Simulation summary

* K2PbBi2 (space group Ibam): rev-vdW-DF2 ΔE_f -0.18 eV atom⁻¹
* Cu5InP (space group P4/mmm): PET-OMat-S (machine-learned potential) ΔE_f -0.01 eV atom⁻¹
* AuAgCuNa3C6 (space group No. 8): PET-MAD-S 1.6 (machine-learned potential) ΔE_f 0.23 eV atom⁻¹
* CoAuSn4 (space group P4/mmm): MACE-MPA-0 (machine-learned potential) ΔE_f -0.10 eV atom⁻¹
* Na2CdZrO4 (space group I-4): MACE-MPA-0 (machine-learned potential) ΔE_f -2.18 eV atom⁻¹
* Li4PbSb2 (space group R-3m): HSE06 ΔE_f -0.54 eV atom⁻¹
* AuRb2Cl (space group No. 166): r²SCAN ΔE_f -1.23 eV atom⁻¹
* GaAl2B2P5 (space group Imm2): PET-OMAD-S (machine-learned potential) ΔE_f -0.29 eV atom⁻¹
* Sc2ZnAl3 (space group R-3m): r²SCAN ΔE_f -0.52 eV atom⁻¹
* BiAsSeTe2 (space group No. 166): HSE06 (remark: doubtful: it includes the strain energy of another functional's geometry) ΔE_f -0.14 eV atom⁻¹
* Tl3K2CsI6 (space group No. 8): SG4 ΔE_f -1.08 eV atom⁻¹
* ScTiW4 (space group F-43m): r²SCAN ΔE_f 0.06 eV atom⁻¹
* Zn2AlFe9 (space group No. 164): r2SCAN+rVV10 ΔE_f -0.05 eV atom⁻¹
* Al2Se3 (space group No. 167): LDA (remark: doubtful: it includes the strain energy of another functional's geometry) ΔE_f -0.83 eV atom⁻¹; vs lab value: Al2Se3 (hexagonal): formation enthalpy = -567 kJ/mol (298.15 K)
* AlNiCuMg (space group No. 216): LDA ΔE_f -0.32 eV atom⁻¹
* Ir3Na3Se5S (space group No. 8): r²SCAN ΔE_f -0.74 eV atom⁻¹
* InSrRb2 (space group No. 123): r²SCAN ΔE_f 0.14 eV atom⁻¹
* MoHfC2 (space group No. 160): SevenNet-0 (machine-learned potential) ΔE_f -0.41 eV atom⁻¹
* Nb4B2SnO (space group P-6m2): HSE06 ΔE_f -0.86 eV atom⁻¹
* NiVTi2 (space group No. 123): HSE06 ΔE_f -0.16 eV atom⁻¹
* IrTi3Ta2 (space group No. 166): r²SCAN ΔE_f -0.40 eV atom⁻¹
* InGa2Al (space group Pmmm): SevenNet-l3i5 (machine-learned potential) (remark: doubtful: it relaxed to a cell whose proportions differ from the given one's by over 8%) ΔE_f 0.02 eV atom⁻¹
* ordered SnTe1.25Se0.75 (space group No. 156): BEEF-vdW ΔE_f -0.14 eV atom⁻¹
* Mo2CSi (space group No. 44): r²SCAN ΔE_f 0.07 eV atom⁻¹
* Cu2Ag3 (space group C2/m): MACE-MPA-0 (machine-learned potential) ΔE_f 0.10 eV atom⁻¹
* Au3Na2KC6 (space group No. 12): r²SCAN ΔE_f 0.13 eV atom⁻¹
* Cu2P (space group No. 225): HSE06 (remark: doubtful: it includes the strain energy of another functional's geometry) ΔE_f -0.09 eV atom⁻¹
* Ca3Mg2Al (space group P4/mmm): HSE06 (remark: doubtful: it includes the strain energy of another functional's geometry) ΔE_f -0.10 eV atom⁻¹
* ordered Cs0.5Rb1.5S (space group No. 115): SevenNet-l3i5 (machine-learned potential) ΔE_f -1.02 eV atom⁻¹
* InAlGa4As2Sb4 (space group No. 5): r2SCAN-L ΔE_f -0.27 eV atom⁻¹
* La3O4Br (space group No. 123): rMS-RPBEl ΔE_f -3.18 eV atom⁻¹
* Cu2SrSe2 (space group No. 139): optPBE-vdW ΔE_f -0.85 eV atom⁻¹